{"formula": "cubic WN", "sg": "Pm-3m", "case": "hafnium interstitial migration", "xc": "DFT-r2SCAN", "QB(Hf, TS) from Bader charge analysis [e]": 1.92, "magnetic moment of Hf at the transition state [μB]": 0.01, "transition-state relaxation volume [Å^3]": 16.7, "shortest Hf–N separation in the transition-state geometry [Å]": 2.12}